Calculated properties

r2SCAN meta-GGA predicts that B2GaInN4 (space group I-42m, No. 121) (under 1.5 GPa) has a relative volume variation of -0.611 %. r2SCAN meta-GGA predicts that Ag2In2SSe3 (space group Pm, No. 6) has an enthalpy of formation of -0.48 eV/atom. r²SCAN+D4 gives AuI3Rb4 (space group Cmmm, No. 65) (under 4 GPa) an atomic volume of 39.0 Å³/atom. DFT (PBEsol) predicts that AsAu (space group P-3m1, No. 164) (remark: doubtful) has an average band velocity magnitude at E_F of 8.189 10⁵ m/s. optB88-vdW gives As2Ta (space group P6_422, No. 181) a softest optical mode frequency at q = 0 (negative if unstable) of 40.98 cm^-1. AM05 gives Ga5Sb3Te3 (space group Pmm2, No. 25) (remark: doubtful: it includes the strain energy of another functional's geometry) an enthalpy of formation of -0.20 eV/atom. SCAN gives RhTiZr (space group P4/nmm, No. 129) (remark: doubtful: it includes the strain energy of another functional's geometry) an enthalpy of formation of -0.65 eV/atom. MACE-MPA-0+D3(BJ) (machine-learned potential) predicts that LiMgRbS2 (space group I-4m2, No. 119) has a softest optical mode frequency at q = 0 (negative if unstable) of 60.52 cm^-1. DFT (PBEsol) predicts that CdHgMgTe4Zn (space group Cm, No. 8) (ε_biax = -1% in the (010) plane) (remark: without LO-TO splitting) has a highest optical phonon frequency at Γ of 257 cm^-1. r2SCAN meta-GGA predicts that N3NaZr2 (space group P-3m1, No. 164) has an atomic volume of 12.9 Å³/atom. r2SCAN meta-GGA gives Sc2S3 (space group C2/m) (-2.25% uniaxial strain along [010], other dimensions held) a softest optical mode frequency at q = 0 (negative if unstable) of 85.63 cm^-1, a mean clamped-ion dielectric constant of 7.277 and a direction-averaged n(0) of 2.698. HSE06 hybrid DFT gives IrLaScSr2 (space group P4/mmm, No. 123) a calculated E_gap of 0.00 eV. DFT (PBEsol) gives Al2MgO6Si (space group R-3, No. 148) a bulk modulus B_0 of 197 GPa. PET-OMAD-S (machine-learned potential) gives CSi (space group P3m1, No. 156) (biaxially strained by +3% in the (11-20) plane, cell otherwise fixed) a strain energy per atom of 30.59 meV atom⁻¹ and an average in-plane stress (tensile positive) of 14.86 GPa. DFT (PBEsol) gives AlB2GaN4 (space group Amm2, No. 38) (ε_biax = -0.75% in the (001) plane) a softest optical mode frequency at q = 0 (negative if unstable) of 194.7 cm^-1. DFT (PBEsol) gives TbMn2B2 (space group I4/mmm) (remark: not the ground state) a net magnetization of 1.58 μB/atom.